Computed values

According to RPBE on rescaled r2SCAN geometries, an unsupported Ø 0.57 nm nanowire with [111] axial orientation, made of ruthenium aluminide (RuAl) in Pm-3m (longitudinal transport at 300 K, one 10-atom Al5Ru5 unit per period) (remark: not checked against measurements) has a ballistic Landauer conductance of 2.17 G₀, a ballistic conductance normalised to cross-sectional area of 0.639 ×10¹⁵ S/m², a per-area ballistic conductance ratio (G/A)/(G/A)_bulk of 0.473, an electrical conductivity normalized to the bulk value for the same constant relaxation time of 0.215 and a majority-spin fraction of the ballistic conductance of 47 %.

According to DFT-r2SCAN, a free-standing 0.45 nm diameter [100] nanowire of Cu in Fm-3m (5 atoms per repeat, 300 K, current along the wire) (remark: not checked against measurements; very sensitive to the Fermi level) has a ballistic Landauer conductance of 1.39 G₀, a ballistic conductance normalised to cross-sectional area of 0.674 ×10¹⁵ S/m², a per-area ballistic conductance ratio (G/A)/(G/A)_bulk of 0.609 and an electrical conductivity normalized to the bulk value for the same constant relaxation time of 0.339.

According to PBEsol on rescaled r2SCAN geometries, an unsupported Ø 1.63 nm nanowire with [110] axial orientation, made of cobalt disilicide (CoSi2) in Fm-3m (longitudinal transport at 300 K, one 63-atom Co21Si42 unit per period) (remark: not checked against measurements; the k-mesh may miscount a channel) has a ballistic Landauer conductance of 15.5 G₀, a ballistic conductance normalised to cross-sectional area of 0.574 ×10¹⁵ S/m², a per-area ballistic conductance ratio (G/A)/(G/A)_bulk of 0.714 and an electrical conductivity normalized to the bulk value for the same constant relaxation time of 0.434.

According to PBEsol on rescaled r2SCAN geometries, an unsupported Ø 1.19 nm nanowire with [10-10] axial orientation, made of tungsten carbide (WC) in P-6m2 (longitudinal transport at 300 K, one 54-atom W27C27 unit per period) (remark: not checked against measurements; the k-mesh may miscount a channel) has a G_ball (ΔEF = -0.2 eV) of 2.35 G₀, a G_ball (ΔEF = -0.1 eV) of 2.73 G₀, a G_ball (ΔEF = +0.1 eV) of 2.80 G₀ and a G_ball (ΔEF = +0.2 eV) of 3.06 G₀.

According to RPBE on rescaled PBEsol geometries, an unsupported Ø 1.27 nm nanowire with [2-1-10] axial orientation, made of cobalt (Co) in P63/mmc (periodic cell of 30 atoms, current parallel to the wire, at 300 K) (remark: not checked against measurements; the k-mesh may miscount a channel) has a ballistic Landauer conductance of 20.8 G₀, a ballistic conductance normalised to cross-sectional area of 1.21 ×10¹⁵ S/m², a per-area ballistic conductance ratio (G/A)/(G/A)_bulk of 1.14, an electrical conductivity normalized to the bulk value for the same constant relaxation time of 1.11 and a majority-spin fraction of the ballistic conductance of 43 %.

At the PBEsol on rescaled r2SCAN geometries level, a free-standing 0.48 nm diameter [0001] nanowire of MoP in P-6m2 (4 atoms per repeat, as Mo2P2, 300 K, current along the wire) (remark: not checked against measurements; partly reconstructed from the ideal cut) shows a G_ball (ΔEF = -0.2 eV) of 1.86 G₀, a G_ball (ΔEF = -0.1 eV) of 0.127 G₀, a G_ball (ΔEF = +0.1 eV) of 0.0576 G₀ and a G_ball (ΔEF = +0.2 eV) of 0.995 G₀.

At the RPBE on rescaled r2SCAN geometries level, an unsupported Ø 0.44 nm nanowire with [2-1-10] axial orientation, made of osmium (Os) in P63/mmc (periodic cell of 3 atoms, current parallel to the wire, at 300 K) (remark: not checked against measurements) shows a ballistic Landauer conductance of 2.50 G₀, a ballistic conductance normalised to cross-sectional area of 1.24 ×10¹⁵ S/m², a per-area ballistic conductance ratio (G/A)/(G/A)_bulk of 1.06, an electrical conductivity normalized to the bulk value for the same constant relaxation time of 0.659 and a majority-spin fraction of the ballistic conductance of 40 %.

According to RPBE on rescaled r2SCAN geometries, an unsupported Ø 0.44 nm nanowire with [0001] axial orientation, made of tantalum nitride (TaN) in P-6m2 (longitudinal transport at 300 K, one 4-atom Ta2N2 unit per period) (remark: not checked against measurements) has a ballistic Landauer conductance of 1.60 G₀, a ballistic conductance normalised to cross-sectional area of 0.818 ×10¹⁵ S/m², a per-area ballistic conductance ratio (G/A)/(G/A)_bulk of 29.2, an electrical conductivity normalized to the bulk value for the same constant relaxation time of 31.8 and a majority-spin fraction of the ballistic conductance of 69 %.

According to RPBE on rescaled r2SCAN geometries, a free-standing 0.44 nm diameter [100] nanowire of Mo in Im-3m (3 atoms per repeat, 300 K, current along the wire) (remark: not checked against measurements; partly reconstructed from the ideal cut; very sensitive to the Fermi level) has a ballistic Landauer conductance of 1.20 G₀, a ballistic conductance normalised to cross-sectional area of 0.616 ×10¹⁵ S/m², a per-area ballistic conductance ratio (G/A)/(G/A)_bulk of 0.494, an electrical conductivity normalized to the bulk value for the same constant relaxation time of 0.221 and a majority-spin fraction of the ballistic conductance of 48 %.

According to PBEsol on rescaled r2SCAN geometries, an unsupported Ø 0.41 nm nanowire with [110] axial orientation, made of tantalum phosphide (TaP) in I41md (longitudinal transport at 300 K, one 4-atom Ta2P2 unit per period) (remark: not checked against measurements) has a ballistic Landauer conductance of 2.03 G₀, a ballistic conductance normalised to cross-sectional area of 1.19 ×10¹⁵ S/m², a per-area ballistic conductance ratio (G/A)/(G/A)_bulk of 21.9, an electrical conductivity normalized to the bulk value for the same constant relaxation time of 26.8 and a max(Gup, G_down)/G_total in the ballistic limit of 50 %.

According to PBEsol on rescaled r2SCAN geometries, a free-standing 0.61 nm diameter [110] nanowire of PtAl in P213 (14 atoms per repeat, as Al7Pt7, 300 K, current along the wire) (remark: not checked against measurements; partly reconstructed from the ideal cut) has a G_ball (ΔEF = -0.2 eV) of 2.70 G₀, a G_ball (ΔEF = -0.1 eV) of 2.13 G₀, a G_ball (ΔEF = +0.1 eV) of 1.70 G₀ and a G_ball (ΔEF = +0.2 eV) of 3.47 G₀.

According to PBEsol on rescaled r2SCAN geometries, a free-standing 0.95 nm diameter [010] nanowire of TiSi2 in Fddd (with a the shortest axis and c the longest, 42 atoms per repeat, as Ti14Si28, 300 K, current along the wire) (remark: not checked against measurements; partly reconstructed from the ideal cut) has a G_ball (ΔEF = -0.2 eV) of 2.98 G₀, a G_ball (ΔEF = -0.1 eV) of 2.93 G₀, a G_ball (ΔEF = +0.1 eV) of 3.45 G₀ and a G_ball (ΔEF = +0.2 eV) of 3.09 G₀.